Calculated properties

compound & space group & case & functional & remark & γ_surf [J/m^2] \\
\hline
Ag5F6 & C2/m & (010) surface, 14.6 Å film & HISS & doubtful: it includes the strain energy of another functional's geometry & 0.54 \\